DFT results

formula; symmetry; theory; result
Na2MgGaF7 weberite; -; DFT-r2SCAN; "electron mass parallel to the b-axis 0.57 m_0; electron effective mass m_e* along the a direction 0.58 m_0; c-axis electron effective mass 0.59 m_0"
K2ZnF4; I4/mmm, tetragonal; DFT-r2SCAN; "in-plane (ab) electron effective mass 0.52 m_0; c-axis electron effective mass 0.56 m_0"
Tl2PbSiO4; Pmn21, orthorhombic; r2SCAN+rVV10; "electron effective mass m_e* along the a direction 0.34 m_0; c-axis electron effective mass 1.9 m_0; electron mass parallel to the b-axis 2.2 m_0"
Na2Sr3Br8; C2/m, monoclinic; r2SCAN+rVV10; "electron effective mass at 8° from the c axis 0.35 m_0; electron mass parallel to the b-axis 0.36 m_0; conduction-band effective mass 8° off the bc-plane normal 0.40 m_0"
C12H6F2N2O2; P-1, triclinic; r2SCAN+rVV10; "electron effective mass at 17° from [11−1] 1.8 m_0; electron effective mass at 23° from [111] 3.5 m_0; electron effective mass at 23° from [1−10] 9.4 m_0"
BaNiN3; C2/m; DFT-r2SCAN; "electron mass parallel to the b-axis 3.1 m_0; electron effective mass at 3° from [101] 8.2 m_0; electron effective mass at 20° from [10−1] 14 m_0"
C22H27Cl2NSn; C2, monoclinic; r2SCAN+rVV10; "electron effective mass at 2° from the c axis 2.1 m_0; conduction-band effective mass 2° off the bc-plane normal 22 m_0; electron mass parallel to the b-axis 31 m_0"
CaWO4; I41/a, tetragonal; DFT-r2SCAN; "in-plane (ab) electron effective mass 3.1 m_0; c-axis electron effective mass 6.3 m_0"
C10H9N3; P-1, triclinic; r2SCAN+rVV10; "electron effective mass in a direction tilted 9 degrees from the a axis 2.9 m_0; electron m* at 9° relative to the a–b plane normal 7.1 m_0; electron effective mass perpendicular to the ac plane 10 m_0"
C18H12F4; P-1, triclinic; r2SCAN+rVV10; "electron effective mass at 15° from [1−1−1] 0.86 m_0; electron effective mass at 19° from the c axis 10 m_0; electron effective mass at 20° from [110] 23 m_0"
Pb4VO5(BO3); P21/c, monoclinic; DFT-r2SCAN; "electron mass parallel to the b-axis 3.6 m_0; conduction-band effective mass 4° off the bc-plane normal 5.3 m_0; electron effective mass at 4° from the c axis 7.4 m_0"
ScGeTaO6; P42nm; DFT-r2SCAN; "in-plane (ab) electron effective mass 2.9 m_0; c-axis electron effective mass 0.56 m_0"
CaMgAsCl; R-3m, rhombohedral; r2SCAN+rVV10; "in-plane (ab) electron effective mass 0.33 m_0; c-axis electron effective mass 1.1 m_0"
Y4C7; P21/c, monoclinic; DFT-r2SCAN; "electron effective mass m_e* along the a direction 0.51 m_0; electron mass parallel to the b-axis 1.5 m_0; out-of-plane (⊥ ab) electron effective mass m* 1.6 m_0"
Sr2BiCmO6; P21/c, monoclinic; DFT-r2SCAN; "electron m* at 6° relative to the a–b plane normal 0.45 m_0; electron mass parallel to the b-axis 0.52 m_0; electron effective mass in a direction tilted 6 degrees from the a axis 0.60 m_0"
C16H11BrCl2O2; P-1, triclinic; r2SCAN+rVV10; "conduction-band effective mass 26° off the bc-plane normal 3.1 m_0; electron effective mass at 5° from [101] 5.2 m_0; electron effective mass at 2° from the normal to the ac plane 38 m_0"
RbNiRuCl6; P312; r2SCAN+U+rVV10; in-plane (ab) electron effective mass 37 m_0
BaCaMn2O5; P4/mmm, tetragonal; r2SCAN+U; in-plane (ab) electron effective mass 0.73 m_0
CsRbCdF4; I4mm, tetragonal; DFT-r2SCAN; "in-plane (ab) electron effective mass 0.49 m_0; c-axis electron effective mass 0.54 m_0"
SrCa2SbN; P4/mmm, tetragonal; DFT-r2SCAN; "in-plane (ab) electron effective mass 0.36 m_0; c-axis electron effective mass 0.17 m_0"
KLiFeBr5; C2/c; r2SCAN+U+rVV10; electron m* at 17° relative to the a–b plane normal 20 m_0
La4SeS5; Immm; r2SCAN+rVV10; "electron mass parallel to the b-axis 0.33 m_0; electron effective mass m_e* along the a direction 0.34 m_0"
BaCaS2; P4/nmm, tetragonal; r2SCAN+rVV10; "in-plane (ab) electron effective mass 0.33 m_0; c-axis electron effective mass 4.6 m_0"
CaBeZr2N4; Cmcm, orthorhombic; DFT-r2SCAN; "electron effective mass m_e* along the a direction 0.22 m_0; electron mass parallel to the b-axis 0.47 m_0; c-axis electron effective mass 0.83 m_0"